Relaxed structures from a DFT study of a Ga vacancy near the interface of pseudomorphic Al0.5Ga0.5N on GaN(0001)

They can include metastable forms and reference structures, such as a clean host or a free molecule. Learned potentials proposed many of the starting structures, and made any amorphous part.

A periodic cell (Al40Ga119N160, charge +4, net moment 1 μB), relaxed in r2SCAN:
319
Lattice="12.7344 0 0 0 11.0283 0 0 0 25.6158" pbc="T T T"
N 3.181 1.595 0.581
N 9.543 1.842 0.67
N 12.73 1.819 0.687
N 6.367 1.853 0.726
N 7.902 4.599 0.685
N 11.124 4.606 0.694
N 6.368 7.342 0.671
N 9.553 7.345 0.714
N 12.727 7.338 0.657
N 3.206 7.383 0.704
N 1.58 10.101 0.709
N 4.794 10.111 0.666
N 7.964 10.112 0.71
N 11.125 10.097 0.656
N 4.594 4.54 0.927
Ga 1.567 0.906 1.341
Ga 4.817 0.908 1.334
Ga 7.967 0.914 1.346
Ga 11.091 0.875 1.325
Ga 9.482 3.667 1.329
Ga 7.963 6.434 1.345
Ga 6.387 9.196 1.329
Ga 9.543 9.182 1.343
Ga 12.697 9.222 1.325
Ga 3.208 9.263 1.339
Ga 12.43 3.497 1.428
Ga 6.387 3.643 1.416
Ga 11.131 6.442 1.355
Ga 4.801 6.554 1.401
Ga 1.599 6.775 1.429
N 3.393 4.266 1.571
N 3.366 4.074 2.836
N 1.6 0.927 3.283
N 4.814 0.929 3.284
N 7.983 0.929 3.294
N 11.164 0.927 3.276
N 0.035 3.675 3.266
N 6.445 3.672 3.333
N 9.59 3.68 3.278
N 7.985 6.438 3.295
N 11.164 6.439 3.293
N 1.606 6.477 3.285
N 4.824 6.5 3.313
N 0.003 9.194 3.276
N 3.204 9.21 3.289
N 6.399 9.207 3.282
N 9.571 9.198 3.291
Ga 9.571 1.844 3.949
Ga 1.588 4.64 3.857
Ga 4.945 4.676 3.947
Ga 9.568 7.369 3.95
Ga 1.586 10.074 3.95
Ga 7.991 10.124 3.949
Ga 3.211 1.555 4.022
Ga 0.007 1.818 3.969
Ga 6.416 1.837 3.977
Ga 8.027 4.614 3.97
Ga 11.143 4.623 3.962
Ga 3.228 7.389 3.979
Ga 6.436 7.392 3.969
Ga 12.711 7.378 3.972
Ga 4.823 10.081 3.956
Ga 11.146 10.118 3.951
N 1.641 4.588 5.787
N 0.02 1.843 5.886
N 3.206 1.842 5.875
N 6.392 1.84 5.902
N 9.574 1.845 5.886
N 4.799 4.6 5.854
N 7.992 4.603 5.9
N 11.175 4.599 5.884
N 0.023 7.355 5.891
N 3.206 7.363 5.894
N 6.394 7.361 5.898
N 9.575 7.357 5.889
N 1.61 10.116 5.882
N 4.795 10.116 5.889
N 7.98 10.115 5.889
N 11.165 10.115 5.888
Ga 0.032 3.682 6.526
Ga 3.214 3.691 6.522
Ga 6.402 3.679 6.55
Ga 1.616 6.434 6.527
Ga 4.803 6.446 6.549
Ga 9.57 9.194 6.549
Ga 1.59 0.915 6.563
Ga 4.822 0.915 6.567
Ga 7.989 0.919 6.555
Ga 11.153 0.92 6.551
Ga 9.579 3.676 6.555
Ga 7.988 6.441 6.557
Ga 11.158 6.439 6.554
Ga 0.014 9.196 6.554
Ga 3.202 9.202 6.558
Ga 6.396 9.198 6.556
N 1.609 0.922 8.486
N 4.789 0.922 8.489
N 7.976 0.922 8.491
N 11.161 0.922 8.485
N 0.026 3.682 8.463
N 3.201 3.678 8.453
N 6.382 3.681 8.483
N 9.572 3.678 8.488
N 1.609 6.426 8.462
N 4.791 6.433 8.481
N 7.977 6.437 8.49
N 11.159 6.435 8.487
N 0.018 9.192 8.486
N 3.197 9.193 8.489
N 6.381 9.195 8.489
N 9.567 9.193 8.488
Ga 0.013 1.845 9.136
Ga 3.2 1.845 9.136
Ga 6.385 1.842 9.142
Ga 9.569 1.841 9.141
Ga 1.612 4.596 9.132
Ga 4.79 4.596 9.135
Ga 7.979 4.6 9.137
Ga 11.163 4.597 9.135
Ga 3.196 7.349 9.133
Ga 0.019 7.351 9.132
Ga 6.385 7.355 9.138
Ga 9.567 7.356 9.143
Ga 1.605 10.108 9.146
Ga 4.791 10.11 9.143
Ga 7.975 10.111 9.142
Ga 11.159 10.112 9.139
N 0.009 1.84 11.079
N 3.194 1.843 11.074
N 6.373 1.838 11.084
N 9.564 1.84 11.081
N 1.606 4.595 11.071
N 4.78 4.593 11.078
N 7.971 4.595 11.078
N 11.154 4.593 11.08
N 3.189 7.349 11.078
N 0.015 7.351 11.074
N 6.377 7.353 11.079
N 9.56 7.35 11.086
N 1.599 10.11 11.087
N 4.785 10.112 11.081
N 7.966 10.108 11.085
N 11.156 10.111 11.08
Ga 1.602 0.923 11.721
Ga 4.781 0.92 11.731
Ga 7.97 0.92 11.719
Ga 11.151 0.919 11.73
Ga 0.013 3.678 11.721
Ga 3.19 3.676 11.733
Ga 6.377 3.678 11.719
Ga 9.56 3.676 11.729
Ga 1.599 6.43 11.731
Ga 4.784 6.433 11.719
Ga 7.966 6.432 11.729
Ga 11.155 6.433 11.72
Ga 0.007 9.187 11.73
Ga 3.193 9.189 11.72
Ga 6.374 9.189 11.73
Ga 9.561 9.191 11.72
N 1.627 0.938 13.67
N 4.745 0.901 13.691
N 7.993 0.936 13.665
N 11.117 0.901 13.691
N 0.037 3.694 13.67
N 3.154 3.658 13.694
N 6.399 3.694 13.667
N 9.525 3.658 13.69
N 1.564 6.411 13.692
N 4.808 6.449 13.668
N 7.931 6.414 13.688
N 11.179 6.449 13.67
N 3.218 9.204 13.668
N 6.339 9.171 13.689
N 9.585 9.207 13.666
N 12.707 9.168 13.691
Ga 0.004 1.84 14.287
Al 3.186 1.839 14.276
Ga 6.371 1.838 14.28
Al 9.553 1.837 14.268
Al 1.594 4.594 14.279
Ga 4.777 4.594 14.286
Al 7.962 4.595 14.268
Ga 11.148 4.593 14.287
Al 0.005 7.348 14.274
Ga 3.186 7.349 14.286
Al 6.37 7.351 14.269
Ga 9.554 7.351 14.28
Ga 1.596 10.108 14.279
Al 4.778 10.107 14.269
Ga 7.962 10.109 14.28
Al 11.145 10.107 14.268
N 3.149 1.821 16.179
N 9.513 1.816 16.165
N 6.394 1.853 16.24
N 1.556 4.573 16.183
N 7.922 4.574 16.165
N 6.332 7.329 16.166
N 12.704 7.326 16.177
N 9.576 7.365 16.241
N 1.619 10.124 16.24
N 4.741 10.087 16.167
N 7.985 10.123 16.241
N 11.106 10.086 16.165
N 0.026 1.857 16.253
N 4.798 4.607 16.253
N 11.172 4.606 16.253
N 3.207 7.363 16.252
Al 1.592 0.917 16.794
Ga 4.77 0.91 16.797
Al 7.958 0.917 16.796
Ga 11.126 0.91 16.794
Al 0.003 3.678 16.816
Ga 3.169 3.671 16.816
Al 6.37 3.674 16.794
Ga 9.534 3.667 16.797
Ga 1.582 6.422 16.816
Al 4.779 6.434 16.796
Ga 7.947 6.425 16.8
Al 11.139 6.433 16.794
Al 3.185 9.191 16.793
Ga 6.358 9.181 16.799
Al 9.549 9.189 16.794
Ga 12.722 9.185 16.793
N 1.618 0.929 18.697
N 7.982 0.935 18.699
N 0.033 3.698 18.739
N 6.394 3.691 18.697
N 4.807 6.45 18.7
N 11.163 6.451 18.697
N 3.213 9.208 18.696
N 9.573 9.205 18.696
N 4.741 0.896 18.767
N 11.094 0.895 18.763
N 3.136 3.658 18.812
N 9.502 3.652 18.768
N 1.554 6.403 18.812
N 7.917 6.408 18.772
N 6.33 9.164 18.769
N 12.692 9.17 18.763
Al 3.174 1.815 19.306
Ga 6.369 1.841 19.32
Al 9.532 1.831 19.319
Ga 12.725 1.819 19.299
Ga 4.79 4.601 19.306
Al 7.941 4.588 19.326
Ga 11.118 4.601 19.305
Al 6.359 7.347 19.326
Ga 3.2 7.361 19.307
Ga 9.541 7.355 19.316
Al 12.708 7.354 19.307
Ga 1.589 10.101 19.309
Al 4.77 10.101 19.314
Ga 7.956 10.11 19.318
Al 11.123 10.101 19.313
Al 1.577 4.589 19.366
N 3.14 1.783 21.215
N 9.496 1.814 21.225
N 7.897 4.569 21.238
N 6.317 7.322 21.237
N 12.666 7.34 21.214
N 4.738 10.08 21.219
N 11.086 10.08 21.218
N 0.005 1.825 21.276
N 6.386 1.863 21.305
N 4.809 4.615 21.293
N 11.129 4.613 21.283
N 3.226 7.379 21.295
N 9.562 7.365 21.293
N 1.611 10.111 21.288
N 7.975 10.125 21.295
N 1.541 4.568 21.395
Al 1.571 0.899 21.822
Ga 4.777 0.892 21.83
Al 7.946 0.915 21.849
Ga 11.1 0.895 21.834
Ga 3.25 3.61 21.769
Al 12.632 3.622 21.784
Ga 9.503 3.662 21.844
Ga 7.939 6.424 21.848
Al 11.117 6.434 21.839
Ga 1.572 6.532 21.774
Al 3.186 9.204 21.841
Ga 6.354 9.177 21.843
Al 9.534 9.185 21.843
Ga 12.701 9.196 21.835
Al 6.357 3.677 21.871
Al 4.777 6.428 21.86
N 1.598 0.926 23.727
N 12.705 3.668 23.717
Al 1.563 4.587 23.667
N 11.165 6.446 23.75
N 9.57 9.203 23.749
N 4.734 0.89 23.802
N 7.972 0.94 23.758
N 11.085 0.891 23.812
N 3.13 3.626 23.801
N 6.336 3.71 23.809
N 9.478 3.655 23.825
N 1.549 6.428 23.8
N 4.787 6.422 23.794
N 7.91 6.407 23.824
N 3.21 9.21 23.753
N 6.321 9.157 23.819
N 12.685 9.16 23.814
Al 3.159 1.808 24.31
Ga 12.716 1.818 24.327
Ga 11.107 4.599 24.337
Ga 3.182 7.363 24.347
Ga 6.355 1.835 24.372
Al 9.526 1.832 24.373
Ga 4.693 4.579 24.405
Al 7.919 4.597 24.388
Al 6.36 7.343 24.376
Al 12.712 7.343 24.354
Ga 9.537 7.353 24.364
Ga 1.578 10.101 24.35
Al 4.773 10.104 24.367
Ga 7.952 10.107 24.361
Al 11.119 10.098 24.361

A periodic cell (Al40Ga119N160, charge +3), relaxed in r2SCAN:
319
Lattice="12.7344 0 0 0 11.0283 0 0 0 25.6158" pbc="T T T"
N 1.504 4.658 0.633
N 6.393 1.8 0.711
N 9.556 1.841 0.671
N 0.008 1.859 0.73
N 7.939 4.599 0.662
N 11.13 4.607 0.716
N 6.368 7.34 0.66
N 9.547 7.348 0.716
N 3.156 7.382 0.7
N 12.73 7.396 0.677
N 4.77 10.107 0.678
N 7.975 10.092 0.708
N 11.139 10.124 0.676
N 1.604 10.174 0.728
N 3.248 2.013 0.887
Ga 8.03 0.872 1.347
Ga 11.149 0.922 1.333
Ga 0.046 3.715 1.308
Ga 9.596 3.666 1.327
Ga 1.561 6.389 1.297
Ga 7.973 6.432 1.343
Ga 11.161 6.444 1.328
Ga 6.392 9.213 1.331
Ga 9.579 9.181 1.342
Ga 12.726 9.21 1.325
Ga 4.856 0.852 1.389
Ga 1.552 0.958 1.407
Ga 6.651 3.495 1.438
Ga 4.753 6.774 1.421
Ga 3.152 9.24 1.354
N 3.618 3.216 1.558
N 3.472 3.308 2.825
N 4.813 0.835 3.311
N 1.556 0.869 3.33
N 7.966 0.89 3.293
N 11.136 0.907 3.291
N 6.402 3.636 3.294
N 9.538 3.649 3.282
N 12.719 3.644 3.286
N 1.585 6.428 3.277
N 4.762 6.399 3.264
N 7.96 6.406 3.287
N 11.141 6.414 3.29
N 6.372 9.143 3.28
N 3.181 9.16 3.3
N 9.554 9.173 3.294
N 12.722 9.18 3.286
Ga 4.812 4.564 3.845
Ga 3.177 1.658 3.935
Ga 11.103 4.583 3.935
Ga 9.557 7.342 3.939
Ga 12.697 7.369 3.938
Ga 7.968 10.077 3.946
Ga 11.135 10.101 3.944
Ga 6.385 1.772 3.976
Ga 9.553 1.814 3.95
Ga 12.71 1.813 3.963
Ga 7.993 4.592 3.967
Ga 1.331 4.718 4.004
Ga 3.151 7.335 3.96
Ga 6.4 7.325 3.958
Ga 4.789 10.031 3.965
Ga 1.569 10.058 3.961
N 3.18 1.818 5.848
N 4.746 4.556 5.783
N 6.365 1.813 5.894
N 9.544 1.818 5.891
N 12.725 1.817 5.898
N 1.585 4.573 5.869
N 7.95 4.575 5.892
N 11.134 4.575 5.882
N 3.179 7.328 5.885
N 6.357 7.321 5.883
N 9.544 7.331 5.884
N 12.73 7.332 5.883
N 1.589 10.083 5.897
N 4.772 10.079 5.896
N 7.95 10.084 5.887
N 11.137 10.09 5.89
Ga 1.579 0.894 6.539
Ga 4.774 0.891 6.54
Ga 7.962 0.891 6.55
Ga 11.131 0.894 6.548
Ga 3.18 3.646 6.513
Ga 6.355 3.653 6.521
Ga 9.544 3.652 6.547
Ga 4.765 6.399 6.519
Ga 7.96 6.415 6.546
Ga 11.133 6.415 6.541
Ga 6.366 9.165 6.549
Ga 9.547 9.169 6.541
Ga 12.723 9.173 6.547
Ga 12.706 3.642 6.554
Ga 1.585 6.433 6.552
Ga 3.179 9.17 6.552
N 3.178 3.66 8.449
N 1.59 0.904 8.478
N 4.767 0.903 8.474
N 7.952 0.902 8.488
N 11.137 0.904 8.486
N 6.352 3.663 8.462
N 9.544 3.661 8.484
N 12.729 3.662 8.485
N 1.587 6.415 8.48
N 4.769 6.406 8.46
N 7.953 6.418 8.481
N 11.137 6.418 8.483
N 3.179 9.17 8.489
N 6.362 9.17 8.484
N 9.545 9.175 8.485
N 12.729 9.174 8.485
Ga 3.179 1.824 9.126
Ga 6.359 1.824 9.126
Ga 9.546 1.823 9.135
Ga 12.728 1.82 9.134
Ga 1.59 4.578 9.127
Ga 4.766 4.576 9.128
Ga 7.95 4.58 9.125
Ga 11.133 4.583 9.136
Ga 3.182 7.332 9.131
Ga 6.36 7.332 9.127
Ga 9.544 7.338 9.134
Ga 12.727 7.338 9.133
Ga 1.586 10.092 9.134
Ga 4.772 10.093 9.132
Ga 7.953 10.091 9.136
Ga 11.137 10.094 9.133
N 3.183 1.833 11.068
N 6.359 1.829 11.073
N 9.548 1.83 11.077
N 12.729 1.827 11.079
N 1.593 4.585 11.069
N 4.767 4.583 11.072
N 7.954 4.585 11.069
N 11.136 4.584 11.081
N 0 7.343 11.075
N 3.18 7.339 11.076
N 6.362 7.341 11.07
N 9.543 7.341 11.081
N 1.587 10.099 11.079
N 4.774 10.102 11.074
N 7.952 10.098 11.082
N 11.141 10.101 11.076
Ga 1.591 0.912 11.715
Ga 4.77 0.911 11.724
Ga 7.955 0.911 11.715
Ga 11.137 0.909 11.726
Ga 3.178 3.666 11.727
Ga 6.363 3.668 11.715
Ga 9.543 3.667 11.726
Ga 12.733 3.668 11.714
Ga 1.588 6.422 11.725
Ga 4.773 6.423 11.717
Ga 7.951 6.422 11.725
Ga 11.14 6.426 11.716
Ga 3.182 9.181 11.714
Ga 6.361 9.178 11.726
Ga 9.548 9.182 11.717
Ga 12.729 9.181 11.726
N 1.623 0.936 13.662
N 4.742 0.9 13.686
N 7.987 0.935 13.663
N 11.11 0.899 13.686
N 0.031 3.693 13.662
N 3.152 3.656 13.688
N 6.395 3.692 13.664
N 9.516 3.656 13.687
N 1.561 6.412 13.687
N 4.805 6.447 13.665
N 7.924 6.412 13.687
N 11.172 6.449 13.663
N 3.214 9.205 13.662
N 6.334 9.168 13.687
N 9.58 9.206 13.664
N 12.702 9.171 13.685
Ga 0 1.837 14.279
Al 3.183 1.837 14.271
Ga 6.367 1.838 14.283
Al 9.549 1.836 14.268
Al 1.591 4.593 14.271
Ga 4.775 4.594 14.286
Al 7.956 4.593 14.271
Ga 11.142 4.594 14.279
Al -0.001 7.352 14.267
Ga 3.184 7.351 14.283
Al 6.365 7.35 14.271
Ga 9.55 7.351 14.279
Ga 1.592 10.108 14.28
Al 4.774 10.107 14.268
Ga 7.958 10.108 14.28
Al 11.142 10.108 14.268
N 3.151 1.825 16.169
N 9.519 1.821 16.165
N 0.03 1.858 16.238
N 6.396 1.861 16.246
N 1.561 4.579 16.169
N 4.805 4.616 16.25
N 7.924 4.578 16.17
N 11.172 4.616 16.238
N 6.332 7.337 16.171
N 12.702 7.338 16.163
N 3.215 7.374 16.246
N 9.58 7.373 16.239
N 1.622 10.131 16.239
N 4.742 10.095 16.165
N 7.988 10.13 16.241
N 11.111 10.094 16.165
Al 1.594 0.926 16.798
Ga 4.768 0.918 16.802
Al 7.965 0.925 16.799
Ga 11.136 0.918 16.803
Al 0.002 3.681 16.797
Ga 3.176 3.676 16.806
Al 6.371 3.683 16.806
Ga 9.545 3.674 16.8
Ga 1.582 6.435 16.799
Al 4.779 6.44 16.805
Ga 7.953 6.434 16.8
Al 11.147 6.44 16.796
Al 3.187 9.201 16.8
Ga 6.359 9.193 16.802
Al 9.556 9.197 16.797
Ga 12.728 9.192 16.802
N 7.997 0.948 18.701
N 1.628 0.95 18.697
N 0.035 3.702 18.696
N 6.4 3.705 18.719
N 4.811 6.461 18.716
N 11.18 6.463 18.694
N 3.219 9.227 18.703
N 9.589 9.22 18.697
N 4.744 0.909 18.771
N 11.115 0.911 18.769
N 3.155 3.669 18.786
N 9.521 3.666 18.766
N 1.559 6.428 18.765
N 7.93 6.425 18.768
N 6.335 9.185 18.771
N 12.707 9.185 18.769
Al 3.179 1.838 19.322
Ga 6.377 1.839 19.321
Al 9.553 1.845 19.325
Ga 0.011 1.85 19.33
Al 1.579 4.608 19.315
Ga 4.783 4.609 19.326
Al 7.966 4.605 19.319
Ga 11.152 4.61 19.32
Ga 3.182 7.375 19.314
Al 6.373 7.366 19.318
Ga 9.565 7.367 19.321
Al 12.729 7.365 19.323
Ga 1.597 10.13 19.332
Al 4.773 10.119 19.33
Ga 7.973 10.121 19.322
Al 11.142 10.118 19.326
N 3.151 1.825 21.229
N 9.523 1.831 21.227
N 1.545 4.597 21.215
N 7.937 4.59 21.224
N 6.345 7.357 21.223
N 12.699 7.352 21.222
N 4.743 10.113 21.24
N 11.113 10.104 21.227
N 0.043 1.868 21.306
N 6.402 1.855 21.305
N 11.176 4.629 21.291
N 3.209 7.401 21.289
N 9.587 7.383 21.294
N 7.998 10.138 21.297
N 1.624 10.156 21.312
N 4.808 4.63 21.366
Al 7.979 0.927 21.848
Ga 3.123 3.667 21.8
Al 6.412 3.67 21.808
Ga 9.56 3.682 21.847
Ga 7.964 6.446 21.84
Ga 1.576 6.452 21.842
Al 4.779 6.501 21.801
Ga 6.368 9.212 21.845
Al 9.566 9.204 21.85
Al 1.602 0.943 21.883
Ga 4.762 0.932 21.865
Ga 11.144 0.926 21.852
Al 12.732 3.692 21.853
Al 11.153 6.45 21.852
Al 3.183 9.221 21.853
Ga 12.728 9.203 21.854
N 0.037 3.711 23.745
N 4.809 6.498 23.747
N 8.004 0.949 23.756
N 11.121 0.916 23.823
N 1.671 0.995 23.816
N 3.139 3.692 23.818
N 6.416 3.698 23.756
N 9.518 3.67 23.82
N 1.56 6.445 23.8
N 7.925 6.426 23.818
N 11.186 6.471 23.756
N 3.221 9.238 23.761
N 6.333 9.19 23.824
N 9.597 9.221 23.755
N 12.713 9.2 23.825
N 4.728 0.939 23.869
Ga 4.769 4.619 23.907
Ga 3.16 7.385 24.347
Ga 6.388 1.831 24.358
Al 9.563 1.849 24.376
Ga 0.008 1.871 24.383
Al 3.204 1.924 24.44
Al 1.567 4.635 24.427
Al 7.972 4.613 24.363
Ga 11.16 4.614 24.373
Al 0.001 7.375 24.388
Al 6.381 7.371 24.36
Ga 9.569 7.367 24.37
Ga 1.599 10.148 24.378
Al 4.771 10.125 24.379
Ga 7.98 10.116 24.359
Al 11.148 10.126 24.386

A periodic cell (Al40Ga119N160, charge +4, net moment 1 μB), relaxed in HSE06:
319
Lattice="12.7344 0 0 0 11.0283 0 0 0 25.6158" pbc="T T T"
N 3.185 1.579 0.578
N 6.381 1.818 0.69
N 9.557 1.843 0.668
N 0.007 1.854 0.725
N 7.98 4.602 0.656
N 11.205 4.603 0.723
N 6.372 7.336 0.657
N 9.554 7.344 0.712
N 12.726 7.346 0.67
N 3.166 7.39 0.706
N 1.572 10.112 0.707
N 4.79 10.099 0.665
N 7.98 10.099 0.696
N 11.137 10.112 0.665
N 1.775 4.553 0.88
Ga 1.545 0.907 1.345
Ga 4.812 0.894 1.331
Ga 8.017 0.877 1.334
Ga 11.137 0.909 1.328
Ga 9.622 3.668 1.323
Ga 7.974 6.437 1.34
Ga 6.399 9.223 1.318
Ga 9.57 9.182 1.338
Ga 12.704 9.197 1.322
Ga 3.168 9.268 1.336
Ga 6.7 3.492 1.428
Ga 12.731 3.645 1.411
Ga 11.141 6.439 1.352
Ga 1.563 6.558 1.385
Ga 4.767 6.798 1.441
N 2.973 4.301 1.542
N 2.999 4.12 2.79
N 1.557 0.928 3.291
N 4.772 0.922 3.277
N 7.94 0.93 3.282
N 11.121 0.927 3.285
N 6.335 3.677 3.258
N 9.51 3.68 3.274
N 12.665 3.672 3.329
N 7.94 6.436 3.284
N 11.119 6.439 3.3
N 1.544 6.505 3.303
N 4.764 6.484 3.288
N 3.171 9.213 3.289
N 6.365 9.192 3.271
N 9.537 9.198 3.289
N 12.697 9.207 3.278
Ga 9.536 1.844 3.946
Ga 4.788 4.649 3.851
Ga 1.42 4.686 3.938
Ga 9.536 7.369 3.947
Ga 7.959 10.117 3.946
Ga 11.112 10.126 3.949
Ga 3.163 1.515 4.039
Ga 6.362 1.819 3.969
Ga 12.687 1.837 3.975
Ga 7.963 4.624 3.963
Ga 11.077 4.612 3.963
Ga 3.138 7.391 3.978
Ga 6.397 7.378 3.97
Ga 12.667 7.395 3.966
Ga 1.542 10.075 3.951
Ga 4.788 10.068 3.953
N 1.573 4.599 5.844
N 4.728 4.587 5.78
N 3.165 1.836 5.881
N 6.349 1.843 5.886
N 9.53 1.844 5.885
N 12.713 1.839 5.902
N 7.929 4.599 5.884
N 11.113 4.602 5.896
N 3.163 7.362 5.893
N 6.347 7.354 5.89
N 9.527 7.357 5.887
N 12.709 7.36 5.897
N 1.574 10.114 5.886
N 4.76 10.115 5.884
N 7.939 10.114 5.885
N 11.123 10.115 5.89
Ga 3.156 3.69 6.519
Ga 6.337 3.682 6.526
Ga 12.702 3.678 6.546
Ga 1.566 6.445 6.546
Ga 4.753 6.433 6.527
Ga 9.533 9.194 6.548
Ga 1.544 0.912 6.571
Ga 4.782 0.913 6.567
Ga 7.951 0.919 6.551
Ga 11.114 0.919 6.554
Ga 9.526 3.675 6.554
Ga 7.945 6.439 6.553
Ga 11.115 6.44 6.556
Ga 3.166 9.201 6.558
Ga 6.357 9.195 6.554
Ga 12.708 9.197 6.556
N 1.578 0.921 8.493
N 4.76 0.921 8.487
N 7.942 0.922 8.487
N 11.126 0.922 8.489
N 3.168 3.677 8.451
N 6.341 3.681 8.463
N 9.531 3.678 8.487
N 12.721 3.68 8.481
N 1.577 6.431 8.476
N 4.759 6.424 8.463
N 7.943 6.434 8.485
N 11.126 6.436 8.492
N 3.17 9.192 8.49
N 6.351 9.191 8.486
N 9.535 9.193 8.488
N 12.722 9.194 8.49
Ga 3.17 1.844 9.136
Ga 6.354 1.844 9.138
Ga 9.536 1.84 9.141
Ga 12.715 1.842 9.143
Ga 1.578 4.596 9.132
Ga 4.756 4.594 9.134
Ga 7.94 4.597 9.133
Ga 11.124 4.598 9.14
Ga 3.17 7.348 9.133
Ga 6.352 7.35 9.132
Ga 9.534 7.355 9.143
Ga 12.72 7.354 9.138
Ga 1.577 10.107 9.148
Ga 4.764 10.108 9.145
Ga 7.944 10.11 9.143
Ga 11.128 10.112 9.141
N 3.178 1.843 11.075
N 6.355 1.84 11.082
N 9.543 1.839 11.082
N 12.724 1.837 11.085
N 1.588 4.595 11.073
N 4.762 4.592 11.077
N 7.948 4.595 11.076
N 11.131 4.593 11.084
N 3.174 7.349 11.078
N 6.357 7.351 11.075
N 9.538 7.35 11.087
N 12.73 7.352 11.079
N 1.582 10.108 11.089
N 4.769 10.111 11.083
N 7.947 10.108 11.087
N 11.136 10.11 11.082
Ga 1.586 0.921 11.722
Ga 4.765 0.919 11.732
Ga 7.952 0.92 11.722
Ga 11.132 0.917 11.732
Ga 3.173 3.675 11.735
Ga 6.359 3.678 11.723
Ga 9.539 3.675 11.731
Ga 12.728 3.678 11.721
Ga 1.583 6.43 11.73
Ga 4.768 6.432 11.721
Ga 7.947 6.43 11.731
Ga 11.136 6.434 11.72
Ga 3.178 9.188 11.722
Ga 6.357 9.186 11.732
Ga 9.544 9.191 11.722
Ga 12.724 9.188 11.733
N 1.622 0.936 13.67
N 4.743 0.901 13.694
N 7.986 0.936 13.67
N 11.111 0.9 13.692
N 0.031 3.693 13.669
N 3.153 3.658 13.695
N 6.394 3.693 13.671
N 9.518 3.658 13.692
N 1.561 6.413 13.692
N 4.803 6.447 13.67
N 7.926 6.413 13.693
N 11.172 6.449 13.668
N 3.212 9.204 13.67
N 6.335 9.169 13.693
N 9.579 9.206 13.67
N 12.703 9.171 13.693
Ga 0.001 1.838 14.285
Al 3.181 1.836 14.276
Ga 6.369 1.839 14.288
Al 9.549 1.836 14.271
Al 1.59 4.592 14.276
Ga 4.777 4.595 14.292
Al 7.957 4.592 14.275
Ga 11.144 4.596 14.284
Al 6.364 7.348 14.275
Al 12.732 7.349 14.272
Ga 3.185 7.35 14.288
Ga 9.553 7.351 14.285
Ga 1.592 10.108 14.285
Al 4.773 10.106 14.271
Ga 7.961 10.108 14.284
Al 11.141 10.107 14.273
N 3.155 1.819 16.178
N 9.525 1.817 16.17
N 0.033 1.852 16.245
N 1.567 4.572 16.177
N 7.931 4.572 16.177
N 11.177 4.609 16.245
N 6.337 7.328 16.177
N 12.707 7.329 16.17
N 9.585 7.365 16.246
N 1.624 10.123 16.246
N 4.747 10.087 16.17
N 7.993 10.122 16.244
N 11.116 10.088 16.171
N 6.401 1.854 16.252
N 4.808 4.608 16.259
N 3.218 7.364 16.252
Al 1.598 0.918 16.799
Ga 4.772 0.909 16.798
Al 7.973 0.918 16.795
Ga 11.14 0.91 16.802
Al 0.008 3.675 16.798
Ga 3.179 3.668 16.808
Al 6.379 3.677 16.806
Ga 9.552 3.667 16.801
Ga 1.585 6.426 16.801
Al 4.785 6.433 16.807
Ga 7.958 6.426 16.799
Al 11.154 6.432 16.801
Al 3.192 9.191 16.796
Ga 6.365 9.183 16.797
Al 9.562 9.19 16.797
Ga 12.729 9.18 16.801
N 1.631 0.934 18.703
N 8.009 0.933 18.698
N 0.044 3.692 18.701
N 6.41 3.694 18.724
N 4.817 6.445 18.726
N 11.189 6.446 18.706
N 3.225 9.205 18.701
N 9.597 9.205 18.7
N 4.755 0.892 18.77
N 11.124 0.897 18.772
N 3.166 3.655 18.797
N 9.537 3.653 18.771
N 1.567 6.411 18.773
N 7.941 6.412 18.77
N 6.348 9.168 18.767
N 12.711 9.164 18.772
Ga 0.014 1.843 19.322
Al 3.187 1.818 19.31
Ga 6.391 1.825 19.302
Al 9.562 1.831 19.32
Al 1.587 4.593 19.316
Ga 4.795 4.595 19.319
Al 7.981 4.593 19.314
Ga 11.166 4.594 19.326
Al 0.004 7.345 19.326
Ga 3.188 7.358 19.314
Al 6.383 7.351 19.313
Ga 9.574 7.354 19.317
Ga 1.603 10.107 19.314
Al 4.781 10.095 19.313
Ga 7.982 10.107 19.313
Al 11.149 10.103 19.32
N 3.161 1.794 21.224
N 9.537 1.815 21.227
N 1.563 4.576 21.231
N 7.962 4.575 21.222
N 6.358 7.335 21.221
N 12.718 7.322 21.239
N 4.755 10.075 21.22
N 11.124 10.086 21.227
N 6.422 1.835 21.283
N 0.044 1.863 21.306
N 11.201 4.606 21.312
N 3.212 7.371 21.302
N 9.601 7.364 21.295
N 1.629 10.119 21.292
N 8.009 10.119 21.292
N 4.823 4.605 21.39
Al 1.593 0.904 21.832
Ga 4.792 0.894 21.813
Al 7.994 0.908 21.835
Ga 11.151 0.908 21.841
Ga 3.14 3.632 21.775
Al 6.445 3.643 21.788
Ga 9.578 3.663 21.841
Ga 7.977 6.428 21.832
Al 11.162 6.43 21.85
Al 4.793 6.488 21.796
Ga 0 9.178 21.839
Al 3.193 9.199 21.838
Ga 6.38 9.189 21.832
Al 9.575 9.186 21.84
Al 0.024 3.677 21.873
Ga 1.59 6.421 21.855
N 1.633 0.931 23.738
N 8.019 0.934 23.748
N 6.452 3.674 23.74
N 9.604 9.203 23.749
N 4.773 0.886 23.791
N 11.132 0.9 23.82
N 3.18 3.631 23.826
N 0.103 3.708 23.813
N 9.552 3.656 23.824
Ga 4.806 4.585 23.841
N 7.94 6.408 23.815
N 11.194 6.447 23.759
N 4.82 6.47 23.75
N 3.229 9.212 23.753
N 6.35 9.162 23.813
N 12.714 9.159 23.818
N 1.584 6.385 23.863
Al 3.204 1.799 24.301
Ga 6.396 1.811 24.328
Ga 3.188 7.37 24.347
Ga 7.988 10.102 24.343
Ga 0.022 1.836 24.368
Al 9.573 1.833 24.369
Al 1.67 4.579 24.419
Al 7.998 4.598 24.352
Ga 11.184 4.601 24.369
Al 0.004 7.344 24.373
Al 6.393 7.35 24.352
Ga 9.575 7.354 24.361
Ga 1.596 10.108 24.351
Al 4.791 10.098 24.359
Al 11.152 10.104 24.369
